DFT results

With harmonic transition-state theory on RPBE//rev-vdW-DF2, we obtain for the reaction Ru(PhEt)(chd)* → Ru(cyclo[C(CHCH3)CHCHCHCHCH])(chd)* + H* on Ru(0001) precovered with 7.5 NH per nm² (1.59 nm² cell, PhEt: ethylbenzene, chd: 1,3-cyclohexadiene) (remark: may be too fast, as any rise to the separated fragments isn't counted; the reactant is unbound in this method, so this means little) a log10 of the forward rate constant in s⁻¹ (200 °C) of -8.5, a log10 of the forward rate constant in s⁻¹ (300 °C) of -4.8 and a log10 of the forward rate constant in s⁻¹ (400 °C) of -2.2.